Formula; Symmetry; Method; Formation energy [eV/atom]
orthorhombic RbCeNiS3; Cmcm; r²SCAN+rVV10; -1.56